The reaction C4H9S* → C4H8 + SH* at a full inhibitor layer of butanethiol (bound by BuSH → C4H9S* + H*; 2.5 per nm²) on clean TiC(100) (simulation cell cross-section 1.21 nm²) was studied in r2SCAN+rVV10, where its length of the new H-S bond in the product equals 1.40 Å.